Simulation summary

Q: What does r2SCAN+rVV10 give for ScBiBa2O6 (space group Fm-3m)?
A: The magnetic moment per atom is 0.00 μ_B/atom.

Q: What does r2SCAN+rVV10 give for a (331)-oriented fluorite-type scandium(II) hydride surface?
A: The specific surface energy is 1.40 J/m².

Q: What does DFT (r2SCAN) give for the (0001) surface of CsPt3Tl5 (space group P6/mmm)?
A: The specific surface energy is 0.20 J/m².

Task: estimate the DFT (r2SCAN) result for AlBeBO4 (space group R3).
Answer: formation energy -2.93 eV atom⁻¹

Task: estimate the DFT (r2SCAN) result for Ir12Lu11Sr (space group Cmmm).
Answer: average volume per atom 18.9 Å³/atom

Q: What does our DFT code (PBEsol) give for MgO: MgO with 1 C, 2 O, 1 Ti and 1 H added, and 1 Mg removed, in charge state +1, structure dd87c3?
A: The energy relative to the starting structure is -0.29 eV.

Task: estimate the r2SCAN+rVV10 result for ThNBr (space group P4/nmm).
Answer: magnetic moment per atom 0.00 μ_B/atom

Q: What does DFT (r2SCAN) give for Ag2BaCl4 (space group I422)?
A: The electronic dielectric permittivity εel (r2SCAN meta-GGA) is 3.38.

Task: estimate the r2SCAN, with faces that a learned potential relaxed and DFT didn't result for PbFCl-type CaHCl (space group P4/nmm) (face: (0 0 1)).
Answer: formation energy of a 5 nm nanoparticle from MLIP-relaxed slabs (no DFT relaxation) -1.684 eV atom⁻¹

Q: What does VASP (PBEsol) give for WS2 with 30% MoS2, doped with 10^20.56 cm⁻³ Nb, grown at 900 °C with anion share 0.75 and 10^−4 bar of hydrogen, annealed at 550 °C (remark: hydrogen from H2 or its compound with the anion, whichever gives it the lower chemical potential; in holes, at the solubility limit)?
A: The log10 doping limit (cm⁻³) is 20.79.

Q: What does DFT (r2SCAN) give for BiNaCs2Br6 (space group Fm-3m)?
A: The theoretical band gap is 3.48 eV.

Q: What does DFT-PBE give for a (331)-oriented PtSrBa surface (space group F-43m)?
A: The specific surface energy is 0.41 J/m².

Q: What does DFT-PBE give for the (100) surface of Th4Sn3 (space group I-43d) (another cut)?
A: The specific surface energy is 1.08 J/m².

Q: What does DFT (r2SCAN) give for Rh2Pt2Au (space group I4/mmm)?
A: The crystallographic density Dx is 17.45 g/cm^3, the decomposition energy ΔEd (compound minus competing phases) is 34 meV atom⁻¹, the crystal binding energy relative to isolated atoms is 5.10 eV atom⁻¹ and the Fermi-level density of states is 1.01 per eV per atom.

Task: estimate the DFT (r2SCAN) result for Al3Ni4Si (space group R3).
Answer: magnetic moment per atom 0.00 μ_B/atom

Task: estimate the r2SCAN+rVV10 result for CsS2 (space group Cm).
Answer: formation energy -0.84 eV atom⁻¹

Q: What does DFT (r2SCAN) give for a (001)-oriented Ru4Ta5Y surface (space group P4/mmm)?
A: The specific surface energy is 1.42 J/m².

Task: estimate the r2SCAN+rVV10 result for TaOF3 (space group Cmcm).
Answer: theoretical monolayer Eg,dir − Eg 0.00 eV, monolayer ionization potential 10.19 eV, vacuum level difference across the freestanding monolayer 0.00 eV, theoretical Eg(monolayer) − Eg(bulk) 0.12 eV and 2D magnetization M2D of a freestanding layer 0 μB per nm²

Task: estimate the VASP (PBE+U) result for NiO/NiO/Ag(100) under 1.5% tensile strain.
Answer: work function 3.53 eV, ordering energy ΔE 40.3 meV and ideal work of adhesion 0.447 J/m²

Q: What does DFT (r2SCAN) give for a (10-12)-oriented PtSrP surface (space group P6_3/mmc)?
A: The electron work function is 3.55 eV.

Task: estimate the PET-MAD, on a structure that it relaxed and DFT didn't result for a (112)-oriented Ga2CoFe surface (space group I4/mmm).
Answer: hydrogen adatom adsorption energy Ead predicted by an ML potential on its own relaxed structure -0.68 eV, sulfur adatom adsorption energy Ead predicted by an ML potential on its own relaxed structure -1.90 eV and MLIP adsorption energy difference (H minus S) at MLIP-optimized geometries 1.22 eV

Q: What does DFT (r2SCAN) give for NiP (nickel monophosphide) (space group P6_3/mmc)?
A: The formation energy is -0.42 eV atom⁻¹.

Task: estimate the DFT (r2SCAN) result for Al5Pt4Ir9Zr2 (space group P4/mmm).
Answer: magnetic moment per atom 0.00 μ_B/atom

Q: What does HSE06 defect energies with mass action give for Ta-doped MoS2 (10^20.5 cm⁻³) grown at 1100 °C with an anion share of 0.9?
A: The log10 of the free hole concentration p in cm⁻³ is 20.50, the log₁₀ solid solubility (cm⁻³) is 20.78 and the supersaturation of the dopant is -0.203 eV.